Crystal & Symmetry & Functional & Mixing energy relative to CuInF$_4$ and LiInF$_4$ in the C2/m structure [meV/atom] \\
\hline
Cu1 F8 In2 Li1 & C2/m & DFT (PBEsol) & 9.445 \\